First-principles data

crystal; space group; system; functional; calculated band gap [eV]
ordered PbCd0.5Hg0.5S1.5Se0.5; R3m, no. 160; 2/2 SL; HSE06; 0.84